{"compound": "Sc4Sb3Te", "space_group": "Cmmm, no. 65", "system": "(201) surface", "method": "r2SCAN+rVV10", "surface energy per unit area [J/m2]": 0.67}